Computed values

With PBE0-D3(BJ)//ωB97X-D3(BJ), we obtain for the gas-phase dissociative ionization e⁻ + ZrCl(OMe)3 → ZrCl(OMe)2 + OCH3⁺ (rearranged) + 2 e⁻ (remark: not checked against measurements) a thermodynamic energy threshold E_thr at 0 K of 12.06 eV.

Calculations on SiH₂ on a Si(100)-(2×1) slab whose dimer atoms each carry one H (molecular adsorption, coverage 0.85 nm⁻²) with rev-vdW-DF2//r²SCAN+rVV10 (remark: not checked against measurements; at best metastable, as a reacted form is lower in r2SCAN+rVV10) yield an E_ads (negative for stable adsorption) of -1.12 eV.